Simulation summary

La2Ru2Ir2As3P [C2] was studied in HISS, where its volume equals 19 Å³ per atom.
the Ir4Rh5Ni (110) surface [P4/mmm] (7.6 Å film) was studied in HSE06, where its net magnetic moment equals 0.7 μB per atom.
Within PBEsol, SrCu2Se2 [P-3m1] is found to have a mean electron effective mass of 0.08 electron masses.
The (100) surface of perovskite calcium ferrate(IV) [Pnma] (5.3 Å film) was studied in r2SCAN+rVV10, where its surface energy equals 1.1 J/m².